* Ba3SbBO3 (P63/mmc), evaluated at temperature T = 600 K: r²SCAN+rVV10 upper cut-off frequency enclosing 50% of the integrated spectral thermal conductivity κ(ω) 42 cm-1, upper cut-off frequency enclosing 90% of the integrated spectral thermal conductivity κ(ω) 115 cm-1